SC16 GaAs, (001) surface plane, 10.4 Å thick by PBEsol -> E_surf 0.54 J m-2; vs experimental value: GaAs (zinc-blende, F-43m): surface energy 0.86 J/m² ((110) face)
Ba2SrGa [P4/mmm], (110) surface, 11.6 Å film by r2SCAN -> density of states N(E) averaged over approximately EF ± 0.2 eV 0.967 states/eV per atom
lithium magnesium ruthenium oxide Li2MgRuO4 [P2/m], Mg_Li^{0} defect (site 1 of 2), supercell size: 32 atoms by r2SCAN -> calculated width of the largest electronic gap close to EF 0.527 eV, calculated energy gap between occupied and unoccupied states 0.000 eV
yttrium aluminum antimonide Y6AlSb2 [P-62m] by PET-OMAD-S (machine-learned potential) -> lowest optical phonon frequency at Γ (imaginary shown as negative) 64.32 cm⁻¹